{"formula": "AlBSbP", "sg": "I212121", "xc": "DFT (LDA)", "remark": "doubtful: it includes the strain energy of another functional's geometry", "ΔH_mix relative to AlBSb2 (P-4m2) and AlBP2 (P-4m2) [meV per atom]": 27.24}